Computed values

bare Rh(111) surface, ordered monolayer of the carboxylic acid C7H6O2 (R-COOH → RCOO* + ½ H2, R = phenyl), 4.02 molecules per square nanometre, with 2 in the computational cell
functional: optB88-vdW on rev-vdW-DF2 geometries
remark: not checked against measurements
reaction energy per molecule (from the uncoated surface and the gas, negative if favourable): -1.41 eV